Computed values

bare bixbyite-type In2O3(111), reaction In* + 3 HCl(g) + CH3CN(g) → In vacancy holding 3 H + InCl3(CH3CN)(g) at a top In atom (originally bonded to 5 O), 1.78 nm² cell | HSE06-D3(BJ)//r²SCAN+rVV10 (remark: not checked against measurements; the last uptake includes an O atom's return to its site) | overall reaction energy per atom removed: -2.37 eV
InF3(01-12) slab, reaction In* + 3 F* + 3 H(Me2amd)(g) → In vacancy + In(Me2amd)3(g) + 3 HF(g) (Me2amd = N,N'-dimethylacetamidinate) at a top In atom (originally bonded to 6 F), 1.17 nm² cell | r²SCAN+rVV10 (remark: this method missed its lab check on which materials etch) | overall reaction energy per atom removed: 4.47 eV